We ran PBEsol ΔSCF on r²SCAN geometries on Sn on In's site next to a vacancy of Ga in CuAu-I ordered InGaAs2 (P-4m2) (In and Ga in alternate (001) planes (the real alloy is mostly random), charge -2, atom: As with 1 Ga at 2.42 Å and 2 In at 2.60 Å, 2.2 Å from the defect) (remark: such values missed their lab check; one k-point can split like atoms by about 0.3 eV) and found that its As 3d binding energy shift with respect to the pristine bulk is -0.91 eV.